Calculated properties

P diffusion into the Ir(111) surface, 1.7 P atoms/nm², from its most stable site on the surface to that 2.15 to 4.3 Å deep
functional: rev-vdW-DF2
remark: not checked against measurements; the saddle leads to a state with a displaced host atom
overall energy barrier without zero-point correction: 5.62 eV
ZPE correction to the activation energy: 0 eV
kinetic prefactor (300 °C): 3.8e+12 s⁻¹

amorphous In-Ga-Zn oxide (In:Ga:Zn = 1:3:2), Zn atom (bonded to 5 O; 3.26 Å from the defect) at an O vacancy holding one H (charge -1; as H on metal; the missing O was bonded to 1 In, 1 Ga and 1 Zn; nearest metals Zn at 1.5 Å, Ga at 1.6 Å, In at 2.4 Å, Ga at 3.1 Å and Zn at 3.3 Å)
functional: HSE06 on r2SCAN geometries
remark: such values missed their lab check; a learned potential made the glass; the structure isn't a minimum in HSE06; metals trap two of the electrons, and in HSE06 such forms are almost never as stable as charge +1
nuclear quadrupole coupling constant C_Q of ⁶⁷Zn: 18.5 MHz

single water molecule incorporated molecularly or as two hydroxyl groups in amorphous indium gallium zinc oxide (In:Ga:Zn = 4:2:3), at a site beside a void where it rests at charge 0 as two hydroxyls, with O bonded to Zn at 1.93 Å, Ga at 1.96 Å, and O bonded to Ga at 1.92 Å, Zn at 1.97 Å, In at 2.44 Å, Fermi level at the conduction band minimum, against water vapour
functional: DD-PBE0
remark: a learned potential made the glass; not checked against measurements, and a related check on crystals missed; without dispersion; one site in one model
formation energy at charge 0: -1.03 eV

bare Mo(110), Mo(CO)6 adsorbed on a full inhibitor layer of pivalic acid (bound by tBuCOOH → C5H9O* + O* + ½ H2; 2.6 per nm²), 1.54 nm² cell
functional: rev-vdW-DF2//r2SCAN+rVV10
remark: not checked against measurements
adsorption energy for molecular (undissociated) adsorption, negative if favorable: -0.31 eV

zinc-blende GaP (F-43m), vacancy of P, in its lowest form at each charge
functional: r2SCAN
remark: not checked against measurements
lowest eigenvalue of the elastic dipole tensor in charge state -1, with the Fermi level at the VBM (positive for lattice expansion): -16.3 eV
intermediate principal value of the elastic dipole tensor (positive = expansive) for charge state -1, Fermi level at the VBM: -16.3 eV
largest principal elastic dipole component, q = -1, Fermi level referenced to and set at the VBM (positive sign for lattice dilation): -0.7 eV

H2O + Hf(OH)3(NH2) → NH3 + Hf(OH)4 (in water), solutes in molecular (undissociated) form, 1 M in pure water, implicit solvation only
functional: LC-ωPBE-D3(BJ)/SMD//B3LYP-D4
remark: checked against only a few measurements
Gibbs free energy change for the reaction at 25 °C: -79.6 kJ mol⁻¹

amorphous phase of In-Ga-Zn-O with 1:1:4 cation stoichiometry, O atom (bonded to 1 Ga and 3 Zn; to 1 In, 1 Ga and 2 Zn without the defect; 2.79 Å from the defect) at an O vacancy (charge +2; the missing O was bonded to 1 In, 1 Ga and 1 Zn; nearest metals Ga at 1.9 Å, In at 2.1 Å, Zn at 2.3 Å, Zn at 3.2 Å and Zn at 3.3 Å)
functional: HSE06 on r2SCAN geometries
remark: such values missed their lab check; a learned potential made the glass; includes a lasting rearrangement of the glass
¹⁷O C_Q: 2.22 MHz

hexagonal SiC (P63mc, hexagonal), interstitial Na at the core of the basal 90° Shockley partial dislocation with C core atoms, 4H polytype, Burgers vector 1/3⟨1-100⟩, line along ⟨11-20⟩, glide plane (0001), core structure: glide set, with the double-period reconstruction, one defect per 12.3 Å of line
functional: r2SCAN
remark: not checked against measurements
core-site defect level (+1/0) above bulk Ev: 1.29 eV
core-site defect level (0/-1) above bulk Ev: 1.46 eV

cubic zinc-blende AlN with 8.33% of the cations substituted by Y, fully relaxed, single Al44Y4N48 SQS
functional: LDA
remark: not checked against measurements
relative energy (wurtzite phase = 0): 85.6 meV per formula unit

Si0.5Ge0.5(100)-(2×1), with one H on each dimer atom, band of the bend of GeH bonded to two Ge and Si (2 modes per cell) at the reacting site before the step Si-H* + Hf(NMe2)4 → Si-Hf(NMe2)3* + HNMe2, 1.2 nm² cell
functional: rev-vdW-DF2
remark: one random arrangement of the alloy
harmonic vibrational frequency (intensity-weighted average): 523 1/cm

gaseous IrMeCl3⁺, singlet, cation of: trichloro(methyl)iridium
functional: ωB97X-D3(BJ)
Ir–C distance: 2.032 Å
Ir–Cl distance (center to ligand): 2.136 Å
C–Ir–Cl angle: 99 degrees
angle subtended at Ir by two Cl atoms: 118 degrees

low-density amorphous InGaZnO4 (5.24 g/cm³), In atom (neighbours O at 2.04, 2.17, 2.20 and 2.42 Å; H at 1.79 Å; nearest metal Zn at 3.03 Å; 1.79 Å from the defect) at interstitial H (charge -1; as H on metal; nearest metals In at 1.8 Å, In at 2.8 Å, Ga at 3.0 Å, Zn at 3.2 Å and In at 3.3 Å)
functional: HSE06 on r2SCAN geometries
remark: such values missed their lab check, which had only other elements; a learned potential made the glass; usually not the lowest form at this charge; includes a lasting rearrangement of the glass
QCC C_Q for In-115: -465 MHz
quadrupolar asymmetry: 0.25

gas-phase reaction Si(CH3)3(NHSi(CH3)3) + SiCl(OSiH3)3 → SiCl(CH3)3 + Si(CH3)3(NHSi(OSiH3)3), second reactant: a molecular model of a chloride; surface modeled: silica
functional: transition-state theory with Eckart tunneling on PW6B95-D3(BJ)//ωB97X-D3(BJ)
remark: not checked against measurements; part of the path wasn't followed, so the barrier may be higher
log₁₀ of the second-order rate constant (cm³ molecule⁻¹ s⁻¹) in the infinite-pressure limit at 100 °C: -28.8
log₁₀ of the second-order rate constant (cm³ molecule⁻¹ s⁻¹) in the infinite-pressure limit at 200 °C: -26.7
log₁₀ of the second-order rate constant (cm³ molecule⁻¹ s⁻¹) in the infinite-pressure limit at 300 °C: -25.4
log₁₀ of the second-order rate constant (cm³ molecule⁻¹ s⁻¹) in the infinite-pressure limit at 400 °C: -24.3

ruthenium impurity at the CSL Σ5 (210)[001] symmetric tilt boundary in fcc rhodium, 0.81 nm² per solute atom
functional: r2SCAN
remark: not checked against measurements; the host has moments that may be an artifact
solute energy at the fracture surface, left in place after cleavage, relative to substitutional solution in bulk Rh (negative = segregates): 0.21 eV

Cu_2/TiN(100) (clean surface), most stable configuration found, no reaction with the surface
functional: PBEsol
remark: the same calculation in r2SCAN+rVV10 missed its lab check
island binding energy per atom with respect to well-separated adatoms (> 0 if bound): 0.59 eV
energy required to detach a single atom from the cluster onto the bare surface as an isolated adatom: 1.17 eV
energy per atom above the bulk-metal reference: 1.57 eV
average energy per atom needed to remove all atoms of the cluster from the surface to vacuum as free atoms: 2.51 eV

baddeleyite-type HfO2, Ti(i), charge +1, spin 1/2, about Ci symmetry, nucleus: Ti with 6 O at 2.02 to 2.52 Å and 2 Hf at 2.51 Å, part of the defect and with the most spin
functional: r2SCAN on HSE06 geometries
remark: transition-metal guests' couplings missed their lab check; the orbital term is left out, and may be large; in a test radical the isotropic part was over 25% off the all-electron value
⁴⁷Ti anisotropic hyperfine coupling b (A∥ = a + 2b): -7.07 MHz

wurtzite MgO with 4 Be for Mg in 16 formula units, lowest arrangement found, stress-free, space group Pmc21
functional: HSE06 on r2SCAN+rVV10 geometries
remark: not checked against measurements; the wurtzite cell's phonons weren't tested
computed E_gap: 5.33 eV

N on O's site in amorphous In-Zn oxide (In:Zn = 2:1), at an O site originally bonded to In at 2.09 Å, In at 2.09 Å, In at 2.12 Å, Fermi level at the conduction band minimum, against ½N2 and ½O2
functional: DD-PBE0
remark: a learned potential made the glass; not checked against measurements, and a related check on crystals missed; one site in one model
formation energy at charge +1: 4.67 eV

NH3 adsorbed on α-quartz SiO2(0001) with 9.7 × 10¹⁴ geminal silanols per cm², 0.70 intact molecules per nm²
functional: CCSD(T)-corrected RPA+rSE//r2SCAN+rVV10
remark: this method missed its lab check
adsorption energy, defined as E(adsorbate/surface) − E(surface) − E(free adsorbate): -0.50 eV

Bi-doped 3C-SiC (F-43m) with 3.12% of the C sites substituted (1.5×10²¹ cm⁻³), without spin-orbit coupling, periodic arrangement of neutral dopant atoms, undoped bulk r2SCAN cell dimensions
functional: TASK on r2SCAN geometries
remark: not checked against measurements; the valence band edge is ill-defined
computed mean energy of the second-lowest impurity band in the gap (above the valence band edge): 0.44 eV
computed bottom of the second-lowest impurity band in the gap (above the valence band edge): 0.26 eV
computed top of the second-lowest impurity band in the gap (above the valence band edge): 0.65 eV
filling of the second-lowest impurity band in the gap: 100 %
share on Bi of the second-lowest impurity band in the gap: 28 %
share on Bi's neighbors of the second-lowest impurity band in the gap: 13 %

SOCl2 adsorbed at the hydroxylated (001) surface of anatase TiO2, with a terminal OH density of 4.7 nm⁻², 0.78 intact molecules per nm²
functional: r2SCAN+rVV10
remark: the real surface's reconstruction is left out
shortest O-H···O hydrogen bond length, from surface H to acceptor O: 2.01 Å
maximum adsorption-induced S–Cl bond length change: -0.017 Å
maximum adsorption-induced S–O bond length change: 0.010 Å

the Σ51 (117)[1-10] symmetric tilt grain boundary in fluorite NiSi2
functional: PBEsol + Landauer transport
remark: the same calculation in r2SCAN missed its lab check on pure metals' clean boundaries; a lower structure may exist; may depend on the cell's size
areal resistance: 4.79 fΩ m²
mean electron reflectance: 72.7 %
G/A (Landauer): 0.1518 ×10¹⁵ S/m²

β-Ga2O3 (C2/m), vacancy of Ga, on the Ga site with 4 O neighbours at a mean 1.84 Å, net spin 2 μB at charge -1 and 1 μB at charge -2, in a metastable form at charge -2
functional: r2SCAN
remark: one charge is never the lowest (negative U); the carrier changes its orbital on the way; the host also self-traps holes; such barriers missed their lab check, and real ones can be far lower
Marcus barrier for hole capture in charge state -2: 0.08 eV

amorphous Si3N4 with surface densities of 4.3 NH2 and 4.3 NH per nm², reaction N-H* + SiMe2(C2H4CF3)(NMe2) → N-SiMe2(C2H4CF3)* + HNMe2 (SiMe2(C2H4CF3)(NMe2) = (dimethylamino)dimethyl(3,3,3-trifluoropropyl)silane), cell footprint 1.16 nm², gas pressure set to 10 Pa
functional: transition-state theory on HSE06-D3(BJ)//r2SCAN+rVV10
remark: r2SCAN+rVV10 missed its lab check on sticking probabilities; its edge-sharing tetrahedra may be unusually reactive; one patch of a glass that a learned potential made; the slab has a lower form
kB T² d ln k/dT for the reaction from the adsorbed state at 250 °C: 1.37 eV
log k (base 10, k in s⁻¹) for the surface reaction from the adsorbed state at 250 °C: -2.2
log10 of the reverse rate constant in s⁻¹ at 250 °C: -4.6
log10 of the reaction probability at 250 °C: -13.3